{"compound": "(101) face of α-cristobalite (SiO2) bearing 4.9 NH2 groups per square nanometer", "system": "reaction NH2* + aniline → NHPh* + NH3, supercell area of 1.63 nm²", "method": "ωB97M-V//r2SCAN+rVV10", "remark": "r2SCAN+rVV10 missed its lab check on barriers; the slab has a lower form; the surface is metastable, as it has a lower form", "barrier height measured from the adsorbed state [eV]": 1.72, "ΔE_TS (vs. separated reactants) [eV]": 0.97}
{"compound": "otherwise H-passivated Si(001)-2×1 surface", "system": "reaction H2O(g) → OH* + H* (dissociative adsorption) at neighbouring atoms of two dimers in one row (bare Si and bare Si), surface supercell of 2.36 nm²", "method": "ωB97M-V//r2SCAN+rVV10", "remark": "r2SCAN+rVV10 missed its lab check on barriers", "ΔE‡ (from the adsorbed state) [eV]": 0.16, "relative energy of the transition state (zero = separated reactants) [eV]": -0.81, "reverse barrier height E_b,rev [eV]": 2.42}